Computed values

compound; symmetry; method; remark; result
CsK2Ag3C6; C2/m; DFT (LDA); doubtful: it includes the strain energy of another functional's geometry; formation energy 0.52 eV/atom
SrCoNi4; P-6m2; DFT-r2SCAN; -; volume 14.3 Å³/atom